Calculated properties

| formula | space group | functional | mean distance from Co to its 14 nearest neighbours [Å] |
|---|---|---|---|
| Cr$_9$CoIr$_2$ | Immm | PBEsol | 2.618 |